First-principles data

formula; case; functional; remark; log10 of the reactive sticking probability at 250 °C
clean TiN (100) facet; "reaction [C2H5S]* + Ru(tmm)(CO)3 → [C2H5S]Ru(tmm)(CO)2* + CO (Ru(tmm)(CO)3 = tricarbonyl(trimethylenemethane)ruthenium) at a full inhibitor layer of diethyl disulfide (bound by Et2S2 → 2 C2H5S*; 2.8 per nm²), lateral cell area 1.78 nm², under 10 Pa of gas"; transition-state theory on optB88-vdW//r2SCAN+rVV10; "not checked against measurements; a higher saddle may lie on the way; from a constrained structure, not a true saddle; with estimated vibrations"; -25.6
amorphous SiO2 with 4.1 OH per 100 Å² of surface; "reaction O-H* + Ni(dmap)2 → O-Ni(dmap)* + Hdmap (Ni(dmap)2 = bis(1-dimethylamino-2-propoxo)nickel) at a full inhibitor layer of (dimethylamino)trimethylsilane (bound by SiMe3(NMe2) + H* → SiC3H9* + C2H7N; 2.8 per nm²), less one molecule per cell,, lateral cell area 1.45 nm², under 10 Pa of gas"; transition-state theory on HSE06-D3(BJ)//r2SCAN+rVV10; "not checked against measurements; no saddle was found; one patch of a glass that a learned potential made; the products lie above the transition state; the slab has a lower form; with estimated vibrations"; -3.4